First-principles data

orthorhombic Sr₃Si₅ (Cmcm) was studied in r2SCAN, where its formation energy equals -0.42 eV/atom. Within r2SCAN+rVV10, trigonal Tl₆In₃Br₁₄ (P3) is found to have an average Bader charge of Tl of 0.70 e, an average Bader charge of In of 1.34 e and an average Bader charge of Br of -0.58 e. RbLaW2O8 (C2/m) was studied in r2SCAN, where its V_zz(Rb) equals -3.43 ×10²¹ V/m², its Rb quadrupolar asymmetry parameter η_Q equals 0.97, its Rb quadrupolar coupling magnitude equals 11.1 MHz, its maximum rubidium nuclear quadrupole resonance (NQR) frequency equals 6.34 MHz, its V_zz(La) equals 5.09 ×10²¹ V/m² and its La quadrupolar asymmetry parameter η_Q equals 0.96. tetragonal CrMnAu₂ (I4̄m2) was studied in r2SCAN, where its on-site magnetic moment m_Cr equals -3.70 Bohr magnetons and its on-site magnetic moment m_Mn equals 4.09 Bohr magnetons. BaAg3As2 (C2/m) was studied in r2SCAN, where its distance between nearest arsenic atoms equals 2.61 Å, its minimum Ag–As interatomic distance equals 2.66 Å and its minimum Ba–As interatomic distance equals 3.36 Å. Within r2SCAN+rVV10, orthorhombic La₂Se₃ (Pnma) is found to have a VB1–VB2 splitting of 0.18 eV. Within r2SCAN, orthorhombic TiRuAs (Pnma) is found to have a CIE L* of 78, a CIE a* of 1, a color parameter b* of 1 and a metric chroma C*_ab of 1. Cs2Ce(AsO4)2 (I41/amd) was studied in r2SCAN, where its E_g (r2SCAN, no SOC) equals 1.76 eV. Within r2SCAN+rVV10, Tl2DyBiSe4 (P2/m) is found to have a n(Tl 6s) per atom summed over filled states of 1.9, a DOS-weighted average of E − E_VBM over occupied Tl 6s states of -4.88 eV, a n(Tl 6p) per atom summed over filled states of 1.0, a n(Dy 5d) per atom summed over filled states of 1.8, a n(Bi 6s) per atom summed over filled states of 2.0 and a DOS-weighted average of E − E_VBM over occupied Bi 6s states of -10.62 eV. tetragonal Li₂BeTiO₄ (I4̄) was studied in r2SCAN, where its electron effective mass m_n* (density of states) equals 19 m₀, its conduction-band effective DOS at 300 K equals 2.1e+21 cm⁻³, its energy separation to the next conduction band equals 0.07 eV, its hole eff. mass equals 4.7 m₀, its hole DOS mass m_dh equals 10 m₀ and its hole effective density of states (Nv) at 300 K equals 7.9e+20 cm⁻³. Within r2SCAN+rVV10, orthorhombic K₂AgAs (Cmcm) is found to have an average Bader charge of K of 0.74 e, an average Bader charge of Ag of -0.26 e and an average Bader charge of As of -1.23 e. Within r2SCAN+rVV10, monoclinic Rb₂GeCl₄F₂ (C2/m) is found to have a V_zz(Rb) of 1.80 ×10²¹ V/m², a Rb quadrupolar asymmetry parameter η_Q of 0.42, a Rb quadrupolar coupling magnitude of 5.82 MHz, a maximum rubidium nuclear quadrupole resonance (NQR) frequency of 3.00 MHz, a V_zz(Ge) of -4.87 ×10²¹ V/m² and a Ge quadrupolar asymmetry parameter η_Q of 0.03.